formula, symmetry, functional, electronic DOS in a window of about ±0.4 eV centered on the Fermi energy [states/eV per atom]
Zr₃CuN, "Cmcm, orthorhombic", HSE, 0.483